First-principles data

Task: estimate the HSE06 on r2SCAN geometries result for an O atom (bonded to 4 In; 3.28 Å from the defect) at an O vacancy (charge +2; the missing O was bonded to 3 In and 1 Zn; nearest metals In at 2.1 Å, Zn at 2.5 Å, In at 2.6 Å, In at 2.6 Å and In at 3.5 Å) in amorphous In-Zn mixed oxide with a molar In-to-Zn ratio of 1:1 (remark: such values missed their lab check; a learned potential made the glass; includes a lasting rearrangement of the glass).
Answer: ¹⁷O QCC (C_Q) -2.58 MHz

Task: estimate the r2SCAN on r2SCAN+rVV10 geometries result for an unsupported 6-cation-layer ZrO2 (112) slab cleaved from the tetragonal P42/nmc phase (hkl relative to a 3.6 Å × 3.6 Å × 5.2 Å cell, unpassivated, symmetry enforced) (remark: not checked against measurements).
Answer: bulk energy of the parent phase with respect to monoclinic P21/c bulk 79.8 meV per cation

Q: What does ωB97M-V//r2SCAN+rVV10 give for the reaction pyrrole → NC4H4* + H* (by N-H scission) on a-HfO2 with an OH site density of 6.7 sites/nm² (lateral cell area: 1.19 nm²) (remark: not checked against measurements; one patch of a glass that a learned potential made)?
A: The ΔEr for forming the adsorbed products from the non-interacting reactants, with the surface annealed is -0.76 eV.

Task: estimate the TASK on r2SCAN geometries result for bulk Si (Fd-3m) containing Ga_Si defects at a site fraction of 0.463% (2.3×10²⁰ cm⁻³) (neutral dopants in a periodic supercell, undoped r2SCAN lattice parameters, without SOC) (remark: not checked against measurements).
Answer: calculated EC − EV of the undoped host 1.024 eV

Q: What does RPBE//rev-vdW-DF2 give for the dissociation of cyclo[CH(SiCl)CHCHCHCH]* into cyclo[CH(Si)CHCHCHCH]* and Cl* on the Si-terminated (011) surface of MnP-type RhSi (axes b < a < c)?
A: The reaction barrier measured from the adsorbed reactant is 0.00 eV.

Task: estimate the scalar-relativistic ωB97M-V result for an isolated Br⁰–Os⁰ atom pair (lowest state found, referenced to the free atoms) (remark: not checked against measurements).
Answer: pair potential V(r) at r = 0.35 Å 9070.6 eV, pair potential V(r) at r = 0.4 Å 6218.7 eV, pair potential V(r) at r = 0.45 Å 4389.2 eV, pair potential V(r) at r = 0.5 Å 3135.2 eV, pair potential V(r) at r = 0.6 Å 1640.0 eV and pair potential V(r) at r = 0.7 Å 922.7 eV

Q: What does r²SCAN give for orthorhombic Pca2₁ Hf0.5Zr0.5O2 ((011) layer strained biaxially by -2%, random alloy modelled by a single Hf16Zr16O64 SQS, no domain walls, long axis as 1 and polarization direction as 3, fluorite taken as the nonpolar reference) (remark: not checked against measurements)?
A: The C11 is 440 GPa, the C22 is 436 GPa, the C33 is 414 GPa, the C23 is 146 GPa, the C13 is 138 GPa and the C12 is 178 GPa.

Q: What does r²SCAN give for the phosphorus-vacancy pair (P_Si–V_N) in beta-Si3N4 (defect charge 0, N site with CN = 3, host d(N–Si) = 1.73–1.74 Å) (remark: the vacancy's electrons may be shared out unevenly)?
A: The atoms-in-molecules (AIM) charge of one silicon atom 4.4 Å from the defect's center is 3.09 e and the atoms-in-molecules (AIM) charge of one silicon atom 5.2 Å from the defect's center is 3.09 e.

Q: What does DFT-LDA give for a 5-layer stack of WS2 in AbA BaB AcA CaC AcA stacking (bottom-up stacking notation, uppercase anions) (remark: not checked against measurements)?
A: The in-plane lattice parameter a constrained to the monolayer value is 3.131 Å, the electrostatic potential jump from the vacuum below to the vacuum above is -79.0 mV and the vertical electric polarisation P_2D (upwards taken as positive) is -0.699 pC/m.

Task: estimate the r2SCAN+rVV10 result for one Cu ad-atom on Cu(100), θ_S = 1/4 (remark: this method missed its lab check on metal adatoms; the added element's arrangement is assumed).
Answer: adsorption energy relative to the free atom (negative = bound) -3.517 eV

Q: What does PBE0-D3(BJ)//ωB97X-D3(BJ) give for the gas-phase dissociative ionization e⁻ + TeEtF → TeF + C2H5⁺ + 2 e⁻ (remark: not checked against measurements)?
A: The thermodynamic energy threshold E_thr at 0 K is 10.37 eV.

Task: estimate the LAK + Boltzmann transport with a constant mean free path result for YNi2Al3 (P6/mmm) (at the r2SCAN equilibrium geometry) (remark: the same calculation in r2SCAN missed its lab check; the mean Hall coefficient's sign depends on the scattering that is assumed).
Answer: low-field ordinary Hall constant at 295 K for a field applied along the a direction (positive if hole-like) 1.23 ×10⁻¹⁰ m³/C, ordinary Hall coefficient R0 in the low-field limit (T = 295 K, H ∥ c, negative for electrons) -12.4 ×10⁻¹⁰ m³/C and ordinary Hall coefficient R0 in the weak-field limit at 295 K, averaged over directions (negative for electron-like carriers) -3.31 ×10⁻¹⁰ m³/C

Task: estimate the HSE result for Si dangling bond back-bonded to one Ge, one O and one Si near the interface of HfO2/SiO2 on Si0.75Ge0.25(001) pseudomorphically strained to Si (0.6 Å into the Si0.75Ge0.25 from interface 1, the upper (001) face of Si0.75Ge0.25 against SiO2, total charge 0, reaction: Si• + H2S → Si-SH + H) (remark: one path at one site in one model; the released atom ends up bonded, not free; an end point may not be fully relaxed; the path dips below its end; not checked against measurements).
Answer: relative energy of the final state (zero: separated neutral dangling bond and H2S gas molecule) 1.01 eV

Q: What does HISS + transition-state theory with r2SCAN prefactors give for H_i in a-In-Ga-Zn-O (In:Ga:Zn = 4:2:3) (168-atom supercell, sample 6) (remark: a learned potential made the glass; the activation energy is too high, to judge by measurements; the highest saddle's energy is only estimated)?
A: The common logarithm of the defect's diffusion coefficient in cm² s⁻¹, charge state +1, 100 °C is -16.4, the common logarithm of the defect's diffusion coefficient in cm² s⁻¹, charge state +1, 200 °C is -13.2, the common logarithm of the defect's diffusion coefficient in cm² s⁻¹, charge state +1, 300 °C is -11.1 and the common logarithm of the defect's diffusion coefficient in cm² s⁻¹, charge state +1, 400 °C is -9.7.

Q: What does HSE06-D3(BJ)//r2SCAN+rVV10 give for the reaction O-H* + HfCpCl3 → O-Hf(C5H5)Cl2* + HCl (HfCpCl3 = trichloro(cyclopentadienyl)hafnium) at a full inhibitor layer of acetic acid (bound by AcOH + OH* → C2H3O2* + H2O; 3.4 per nm²) on amorphous SiO2 with 4.1 OH per nm² (1.45 nm² cell) (remark: not checked against measurements; one patch of a glass that a learned potential made; the separated products may be too high; the slab has a lower form)?
A: The overall reaction energy, separated reactants to separated products is 0.32 eV.

Task: estimate the r2SCAN+rVV10 result for polar orthorhombic (Pca21) HfO2 with Gd on 12.5% of the cation sites, Ge on 6.25% of the cation sites and compensating vacancies on 3.12% of the O sites (stress-free, one quasi-random Hf26Gd4Ge2O62 cell, lowest unconstrained path found for polarization reversal in 32 formula units) (remark: 4f levels left out).
Answer: cell volume per cation at the saddle point 33.79 Å³ and calculated energy gap (at the transition state) 3.69 eV

Q: What does HSE06 at r2SCAN's lattice give for the carbon-carbon pair (C_Si–C_i) in 4H-SiC (4H polytype, charge +1, Cs symmetry, local vibrational mode: the 3rd highest of 7)?
A: The ω_harm is 1103 cm^-1.

Task: estimate the r2SCAN-D4//PBE0-D3(BJ) result for the gas-phase reaction GeCl3(NHtBu) → GeCl3 + NHtBu (remark: not checked against measurements).
Answer: bond dissociation enthalpy at 298 K 299.5 kJ mol⁻¹

Task: estimate the r²SCAN result for an In atom (bonded to 5 O and 1 H; to 6 O without the defect; 2.22 Å from the defect) at an O vacancy holding two H (charge +2; as one H on metal and a hydroxyl; the missing O was bonded to 3 In and 1 Ga; nearest metals In at 2.1 Å, In at 2.2 Å, Ga at 2.3 Å, In at 2.4 Å and Ga at 3.4 Å) in amorphous InGaZnO4 (remark: not checked against measurements; a learned potential made the glass; without the cell's charged background, about 0.2 eV higher per unit of positive charge; with the core hole its sign may differ).
Answer: initial-state contribution to the In 1s binding energy shift from the average over In atoms in the defect-free film 0.28 eV and In 1s binding energy shift without final-state effects, relative to the same atom in the absence of the defect 0.52 eV

Task: estimate the HSE06+rVV10 on r2SCAN+rVV10 geometries result for Zn single atom + V_S(top) + V_S(bottom), nearest pair, in free-standing 1T-PtS2 monolayer (adatom at its adsorption site, supercell with 46 sheet atoms).
Answer: highest occupied molecular orbital (HOMO) energy with respect to the vacuum on the atom's side of the sheet -6.01 eV and bottom empty electronic level, measured from the vacuum level on the side where the atom sits -4.88 eV

Task: estimate the r2SCAN+rVV10 result for the reaction BuSH → C4H9S* + H* (by C-H scission; BuSH = butanethiol) on clean Pt(111) (lateral cell area: 1.07 nm²) (remark: this method missed its lab check on barriers; its electronic state is in doubt).
Answer: surface reaction barrier starting from the adsorbed state 0.88 eV and transition-state energy relative to the separated reactants -1.11 eV

Task: estimate the HISS result for a substitutional nitrogen impurity (N_O) in amorphous In-Ga-Zn-O of composition In:Ga:Zn = 2:1:1 (on a fourfold-coordinated O site with Zn (1.91, 1.95 Å) and In (2.18, 2.28 Å) neighbors in the defect-free host) (remark: a learned potential made the glass; not checked against measurements, and a related check on crystals missed; a single hole may be bound too weakly; one site in one model).
Answer: defect correlation energy U_eff 0.49 eV

Q: What does LDA on r2SCAN+rVV10 geometries give for a free-standing (-101) slab of monoclinic (P21/c) Hf0.5Zr0.5O2 with 8 cation layers (Hf and Zr alternating plane by plane, 3 surface O swapped for 2 F apiece on each side of a cell of area 35 Å²) (remark: not checked against measurements)?
A: The surface energy (mean of both faces, relative to the crystal and free HF and H2O at 0 K) is -0.98 J/m^2, the energy above the monoclinic bulk (space group P21/c), with HF and H2O referenced to the free molecules at 0 K is -267.1 meV per cation, the reaction energy relative to the bare film per O replaced by 2 F, consuming HF and releasing H2O (negative if favorable) is -1.863 eV and the absolute difference in E_vac between the top and bottom surfaces is 0.00 eV.

Task: estimate the HSE06 on r2SCAN+rVV10 geometries result for lanthanum- and cerium-doped Pca2_1 ZrO2 with the two dopants on 6.25% and 3.12% of the cation sites respectively and 1.56% of the O sites vacant for charge compensation (fully relaxed Zr29La2CeO63 supercell, one special quasi-random structure) (remark: not checked against measurements).
Answer: calculated energy gap (counting any defect levels) 3.96 eV

Task: estimate the rev-vdW-DF2 result for the reaction NiCp2* → Ni(Cp)* + (Cp)* on Ni/Si-terminated NiSi(111) (remark: this method puts whole depositions too far uphill).
Answer: reaction energy E_rxn, non-interacting separate adsorbates -2.66 eV

Q: What does r2SCAN-D4/SMD//B3LYP-D4 give for aqueous Ga-O scission with HF as the etching species (GaF2(H2O)-OGa(OH)2(H2O) cluster for Ga2O3) (with 3 extra explicit water molecules and 1 M etchant, route where the new group first attaches to the metal) (remark: this method missed its lab check; includes the metal's uptake of water; the metal may hold too few waters; forms with a further bridge, which can be much lower, were left out)?
A: The ΔG of the reactant complex vs. separated reactants (25 °C) is -27.7 kJ mol⁻¹, the Gibbs free energy difference ΔG at 25 °C of transition state 1 (Ga-F formation accompanied by H transfer) with respect to the sum of the isolated reactants is -15.5 kJ mol⁻¹, the Gibbs free energy change from the separated reactants to the bond-intact intermediate bearing a new non-water ligand on the metal center at 25 °C is -36.2 kJ mol⁻¹, the Gibbs energy of the Ga–O cleavage transition state (TS2) at 25 °C measured from the reactants at infinite separation is -16.5 kJ mol⁻¹ and the free energy of the product complex with respect to the isolated reactants at 25 °C is -33.2 kJ mol⁻¹.

Q: What does scalar-relativistic PBE0 give for an isolated C⁰–Tc⁰ atom pair (lowest state found, referenced to the free atoms) (remark: not checked against measurements)?
A: The pair potential V(r) at r = 1 Å is 27.64 eV, the pair potential V(r) at r = 1.1 Å is 12.47 eV, the pair potential V(r) at r = 1.2 Å is 3.749 eV, the pair potential V(r) at r = 1.3 Å is -1.324 eV and the pair potential V(r) at r = 1.4 Å is -4.174 eV.

Task: estimate the DFT-LDA result for ZrO2 with the monoclinic P21/c structure, Al acceptors on 12.5% of the cation sublattice, O-site vacancies (3.12%) providing charge compensation (fully relaxed Zr28Al4O62 supercell, one special quasi-random structure) (remark: not checked against measurements).
Answer: pseudocubic lattice parameter, shortest axis 5.022 Å, intermediate-length cell edge in the pseudocubic setting 5.140 Å and longest cell edge in the pseudocubic setting 5.203 Å

Task: estimate the RPBE ΔSCF on r2SCAN+rVV10 geometries result for a surface Ru atom (bonded to 6 Al and 4 Ru, and to Br of the adsorbate; 0.1 Å above the adsorbate-free surface's top heavy atom; one of 4 alike) beside intact adsorbed TiBr4 on bare RuAl(110) (coverage 1.00 per nm²) (remark: its lab check passed, but had no case like this; partly dissociated, with a bond stretched by over 18%; its calibration, in a metal, may not carry over; at best metastable, as a reacted form is lower).
Answer: Ru 3d5/2 binding energy (referenced to the Fermi level, calibrated to one measured line) 278.67 eV

Q: What does rev-vdW-DF2 give for WO(C2H4)F3(ads) on W(110)?
A: The length of the C–C bond in the adsorbed state is 1.52 Å, the intramolecular C–H bond length of the adsorbed species is 1.15 Å, the maximum W-F bond length within the adsorbate is 2.18 Å and the intramolecular W–O bond length of the adsorbed species is 1.84 Å.

Q: What does harmonic transition-state theory on rev-vdW-DF2 give for the reaction Mo((CH3)3CN)2(N(CH3)2)2(NH)* + H* → Mo((CH3)3CN)2(N(CH3)2)(NH)* + HN(CH3)2* on Mo/N-terminated β-Mo2N(001) (remark: this method missed its lab check on barriers)?
A: The log10 of the site-normalized forward rate constant in s⁻¹ at unit coverages, 200 °C is -4.1, the log10 of the site-normalized forward rate constant in s⁻¹ at unit coverages, 300 °C is -1.0 and the log10 of the site-normalized forward rate constant in s⁻¹ at unit coverages, 400 °C is 1.2.

Q: What does HSE give for an O vacancy with 2 F added, near the interface between amorphous SiO2 and the amorphous InGaZnO4 beneath it (model 2) (d_int = 0.5 Å (in a-InGaZnO4, from interface #1)) (remark: one site in one model; shallow levels aren't counted)?
A: The only stable charge state within the gap of amorphous InGaZnO4 is 0.00 e.